First-principles data

| Compound | Space group | System | Theory | Remark | Result |
|---|---|---|---|---|---|
| 4H-silicon carbide | P6₃mc | Crᵢ migration, path: the lowest for long-range travel within one plane, charge 0 | GGA-PBEsol | a change of spin could lower the barrier; not checked against measurements | activation barrier for hopping 3.19 eV; migration volume (positive if pressure raises the barrier) 9.7 Å³ |
| hydrogen interstitial near the heterointerface of an amorphous HfO₂ film on amorphous In₃GaZn₂O₈ | - | site in a-HfO₂ at 1.7 Å from interface no. 1, bound to 1 O in the +1 state and to 1 In plus 1 Zn in the -1 state | HISS | one site in one model; shallow levels aren't counted | Fermi-level-independent charge state in the band gap of amorphous In₃GaZn₂O₈ 1 e |
| β-Si3N4 | P63/m | B on Si's site, charge 0, spin 1/2, about Cs symmetry, nucleus: Si with 4 N at 1.73 to 1.76 Å, 3.25 Å from the atom with the most spin, mean of 2 alike | HSE | the isotropic part lacks core polarization | isotropic hyperfine constant a(²⁹Si) 4.41 MHz; A_dip(²⁹Si) (A∥ = A_iso + 2A_dip) -0.52 MHz |
| a-SiO₂ slab with 4.1 surface OH per nm² | - | bis(ethylcyclopentadienyl)ruthenium adsorbed on a full inhibitor layer of CF3COOH (bound by CF3COOH + OH* → C2O2F3* + H2O; 3.4 per nm²), lateral cell area 1.45 nm², under 10 Pa of gas | transition-state theory on HSE06-D3(BJ)//r²SCAN+rVV10 | not checked against measurements; crowded by its periodic images; one patch of a glass that a learned potential made; the slab has a lower form; with estimated vibrations | log10 of the equilibrium fractional coverage by the intact molecule at 250 °C, ignoring reactions -8.6 |
| surface step HCOOH* + F* → HCOO* + HF* on an Mo(110) slab carrying 10.7 preadsorbed F atoms per nm² | - | surface cell area 1.12 nm² | RPBE//rev-vdW-DF2 | not checked against measurements; the layer rearranges into a higher form than its reference, and a lower one may exist; an adsorbed state may be short-lived; the layer has a lower arrangement that the search missed | reaction energy with each species adsorbed separately 0.17 eV |
| SiMe3(NMe2) adsorbed on Si0.5Ge0.5(100), with OH on each dimer's Si and H on its Ge, on alternate sides of the row | - | undissociated, 0.82 molecules/nm² | RPBE-D3//r²SCAN+rVV10 | not checked against measurements; one random arrangement of the alloy | adsorption energy, defined as E(adsorbate/surface) − E(surface) − E(free adsorbate) -0.83 eV |
| Σ5 (210)[001] symmetric tilt grain boundary in CsCl-type RuAl | - | - | r²SCAN + Landauer transport | this method missed its lab check on pure metals' clean boundaries; may not be converged | resistance-area product 1.81 fΩ m²; mean electron reflection probability 70.7 %; ballistic Landauer conductance per unit area 0.3914 ×10¹⁵ S/m² |
| low-density amorphous InGaZnO₄ (4.75 g/cm³) | - | O atom (bonded to 1 In, 2 Ga and 1 Zn; 2.89 Å from the defect) at interstitial H (charge -1; as a hydroxyl; nearest metals Ga at 2.3 Å, Zn at 2.4 Å, In at 2.6 Å, Zn at 2.9 Å and In at 3.0 Å) | r²SCAN | such values missed their lab check; a learned potential made the glass; metals trap two of the electrons, and in HSE06 such forms are almost never as stable as charge +1 | C_Q (e²qQ/h) of ¹⁷O 2.93 MHz; quadrupolar asymmetry 0.41 |
| a-TiO₂ slab with 4.1 surface OH per nm² | - | reaction O-H* + Ru(tmm)(CO)3 → O-Ru(CO)3(tmm·H)* (Ru(tmm)(CO)3 = tricarbonyl(trimethylenemethane)ruthenium) at a full inhibitor layer of butanethiol (bound by BuSH + OH* → C4H9S* + H2O; 2.7 per nm²), lateral cell area 1.46 nm², under 10 Pa of gas | transition-state theory on optB88-vdW//r²SCAN+rVV10 | not checked against measurements; a higher saddle may lie on the way; a surface atom is drawn up, over an unknown barrier; an unconfirmed saddle; one patch of a glass that a learned potential made; the product can fall back, so it assumes a further step that takes 1 s; with estimated vibrations | common logarithm of the net per-site reaction rate in s⁻¹ at 150 °C, competition from other reactions ignored -10.7; common logarithm of the net per-site reaction rate in s⁻¹ at 250 °C, competition from other reactions ignored -9.8; common logarithm of the net per-site reaction rate in s⁻¹ at 350 °C, competition from other reactions ignored -10.5 |
| gaseous InF(OH)2⁺ | - | doublet, cation of: fluorodihydroxoindium | ωB97X-D3(BJ) | - | minimum Hirshfeld spin population on an OH ligand 0.00; maximum spin population on an individual hydroxide ligand from Hirshfeld analysis 0.98 |
| an SnS-type monolayer of SnSe | - | at +4% strain along the zigzag axis with the other axis held, uniform polarization reversal at fixed lattice, at the transition state | r²SCAN+rVV10 | not checked against measurements | shortest Sn–Se interatomic distance for Sn with 5 neighbours 2.67 Å; d_max(Sn–Se) for 5-coordinated Sn 3.42 Å |
| coherent epitaxial Pd film on Ta(110) | - | - | GGA-PBEsol | the same calculation in r2SCAN+rVV10 missed its lab check on wetting | ΔE per atom for adding monolayer 1 from unstrained bulk metal (< 0 for wetting) -1.09 eV; ΔEf (ML 2) per atom vs. unstrained bulk metal 0.33 eV; ΔEf (ML 3) per atom vs. unstrained bulk metal 0.19 eV; first-monolayer wetting energy per unit area relative to the bulk metal (negative = wetting) -2.30 J/m^2; Eb(1 ML) = (E_slab + N E_atom − EML/slab)/N 5.54 eV; burial energy per atom of the first monolayer, below the substrate's top layer 0.90 eV |
| amorphous oxide of Ga and Zn in the atomic ratio 1:1 | - | Ga atom (bonded to 4 O; 3.72 Å from the defect) at an O vacancy (charge +2; the missing O was bonded to 2 Ga and 2 Zn; nearest metals Ga at 1.8 Å, Ga at 2.4 Å, Zn at 2.5 Å, Zn at 2.8 Å and Zn at 2.8 Å) | HSE06 on r²SCAN geometries | such values missed their lab check; a learned potential made the glass; includes a lasting rearrangement of the glass | quadrupole interaction constant C_Q of the ⁷¹Ga nucleus -18.4 MHz |
| amorphous multicomponent oxide with In, Ga and Zn cations in a mole ratio of 4:1:1 | - | In atom (bonded to 6 O; 3.93 Å from the defect) at an O vacancy (charge +2; the missing O was bonded to 4 In; nearest metals In at 2.3 Å, In at 2.3 Å, In at 2.5 Å, In at 2.6 Å and Ga at 3.7 Å) | r²SCAN | not checked against measurements; a learned potential made the glass; without the cell's charged background, about 0.2 eV higher per unit of positive charge; with the core hole its sign may differ | ΔEB(In 1s, initial state) with respect to the pristine-film In average 0.05 eV; initial-state In 1s core-level binding energy shift relative to the same atom in the defect-free structure 0.14 eV |
| otherwise clean Si(001)-(2×1) surface | - | band of the scissor of SiH2 bonded to two Si (one mode per cell) at the reacting site before the step SiH2* → Si* + H2(g) (bridging the two atoms of one dimer (Si and Si)), cell area 2.4 nm² | r²SCAN+rVV10 | not checked against measurements; this method's intensities are noisy on Si and Ge, and weak ones by twofold or more | surface-normal component of the infrared intensity per cell 53 km/mol |
| a (111) superlattice of perovskite SrTiO3 and LaAlO3 | - | 3 and 1 cation planes in turn, stress-free, space group P1, pseudocubic axes a ≤ b ≤ c | PBEsol on r²SCAN+rVV10 geometries | not checked against measurements | mean Ti Born charge Z* parallel to a 6.37 e; mean Ti BEC along b 6.41 e; mean Born effective charge Z*cc of Ti 6.38 e; mean Al Born charge Z* parallel to a 3.98 e; mean Al BEC along b 3.97 e; mean Born effective charge Z*cc of Al 3.99 e |